DFT results

## Sr4BaS5 (I4/mmm)
r2SCAN results
volume per atom: 28.8 A^3/atom

## cubic NaCa4B3N6 (Im-3m)
LAK results
hole eff. mass (directional harmonic avg.): 0.822 m_0

## orthorhombic BeCdO2 (Pmn21)
M06-SX results
computed direct band gap: 3.107 eV

## VMo5 (Cmmm)
HSE06 results
lowest zone-center optical phonon frequency (negative if imaginary): 179.8 cm-1

## orthorhombic Ba2CaF6 (Immm)
optB88-vdW results
remark: doubtful
hole eff. mass (directional harmonic avg.): 5.279 m_0

## ScSF (P4/nmm), on the lattice of YSF
PBEsol results
lowest zone-center optical phonon frequency (negative if imaginary): 42.05 cm-1

## trigonal In2Al4N3Sb3 (P3m1)
PBEsol results
D(E) averaged from about 0.4 eV below to about 0.4 eV above EF: 0.255 states/eV per atom

## orthorhombic Cu2SiS2Se (Imm2), on the lattice of Cu2GeS2Se
HSE06 results
computed band gap: 1.20 eV

## tetragonal VNi2Zn (P4/mmm)
WC results
ΔHf: -0.25 eV per atom

## AlInGa2As3Sb (Amm2), +1.5% biaxial strain in the (001) plane
PBEsol results
computed band gap: 0.00 eV

## trigonal HgZn3S3Te (P3m1)
HSE06 results
effective mass of electrons: 0.15 m_0

## orthorhombic Sc2Al3N5 (Imm2)
MACE-MPA-0 (machine-learned potential) results
volume per atom: 12.2 A^3/atom